Computed values

orthorhombic Sn₂VReS₈ [Imm2] was studied in DFT (LDA), where its theoretical energy gap equals 0.00 eV.